First-principles data

Task: estimate the r²SCAN+U result for triclinic Na$_{2}$Ni(SeO$_{4}$)$_{2}$·2H$_{2}$O in P-1, No. 2.
Answer: energy of formation -1.26 eV/atom